{"compound": "NiPtSi2", "space_group": "No. 31", "system": "(100) face, t_film = 5.3 Å", "method": "PBE", "surface formation energy [J m⁻²]": 1.5}
{"compound": "rock-salt zirconium nitride", "space_group": "No. 225", "system": "(001) face, t_film = 11.5 Å", "method": "PBE", "surface formation energy [J m⁻²]": 1.4}
{"compound": "ZnBaAsF", "space_group": "No. 129", "system": "(100) face, t_film = 8.4 Å", "method": "PBEsol", "surface formation energy [J m⁻²]": 0.6}
{"compound": "ordered Cd0.75Zn0.25Te", "space_group": "No. 8", "system": "(010) face, t_film = 11.3 Å", "method": "SevenNet-l3i5+D3(BJ) (machine-learned potential)", "surface formation energy [J m⁻²]": 0.3}
{"compound": "AlB2-type molybdenum diboride", "system": "(11-20) face, t_film = 7.5 Å", "method": "r²SCAN+SOC", "remark": "doubtful: it includes the strain energy of another functional's geometry", "surface formation energy [J m⁻²]": 2.3}
{"compound": "alpha-tantalum hemicarbide", "space_group": "No. 164", "system": "(11-20) face, t_film = 6.2 Å", "method": "PBE", "remark": "doubtful: it includes the strain energy of another functional's geometry", "surface formation energy [J m⁻²]": 3.6}
{"compound": "nickel disilicide (NiSi2)", "space_group": "No. 225", "system": "(111) face, t_film = 6.3 Å", "method": "PBE", "surface formation energy [J m⁻²]": 1.0}
{"compound": "Al3GaP2Sb2", "space_group": "No. 160", "system": "(11-20) face, t_film = 10.4 Å", "method": "PET-OMAD-S (machine-learned potential)", "surface formation energy [J m⁻²]": 0.6}